{"compound": "orthorhombic TiNiGe₂", "space_group": "Pmn2₁, No. 31", "method": "r²SCAN", "E_f [eV atom⁻¹]": -0.31}
{"compound": "orthorhombic TiWSi₄", "space_group": "F222, No. 22", "method": "MACE-MPA-0 (machine-learned potential)", "E_f [eV atom⁻¹]": -0.45}
{"compound": "monoclinic HfSn₂GeO₈", "space_group": "P2/m, No. 10", "method": "SevenNet-l3i5 (machine-learned potential)", "E_f [eV atom⁻¹]": -2.08}
{"compound": "monoclinic Sn₂ZnO₃", "space_group": "C2/m, No. 12", "method": "PBEsol", "E_f [eV atom⁻¹]": -1.29}
{"compound": "monoclinic SnGe₃F₈", "space_group": "C2, No. 5", "method": "PET-MAD-S 1.6 (machine-learned potential)", "E_f [eV atom⁻¹]": -2.25}
{"compound": "Sr2PbO4-type Cd₂SnO₄", "method": "PBEsol", "E_f [eV atom⁻¹]": -1.39}
{"compound": "cubic Pt₃Hg", "space_group": "Pm3̄m, No. 221", "method": "r2SCAN+rVV10", "remark": "doubtful: it includes the strain energy of another functional's geometry", "E_f [eV atom⁻¹]": 0.04}
{"compound": "hafnon (HfSiO₄)", "method": "LDA", "E_f [eV atom⁻¹]": -3.55, "measured": "formation enthalpy -2050.6 kJ/mol (hafnon (zircon structure), 298 K, drop solution calorimetry)"}
{"compound": "monoclinic SnSSe", "space_group": "C2/m, No. 12", "method": "PBE+D3(BJ)", "E_f [eV atom⁻¹]": -0.44}
{"compound": "orthorhombic BeVMn", "space_group": "Ama2, No. 40", "method": "PBEsol", "E_f [eV atom⁻¹]": -0.17}
{"compound": "tetragonal Ba₂Sr₂HfZr₃O₁₂", "space_group": "P4mm, No. 99", "method": "PBE", "remark": "doubtful: it includes the strain energy of another functional's geometry", "E_f [eV atom⁻¹]": -3.48}
{"compound": "SiCO4", "space_group": "C2221", "method": "PBE", "remark": "doubtful: it includes the strain energy of another functional's geometry", "E_f [eV atom⁻¹]": -1.69}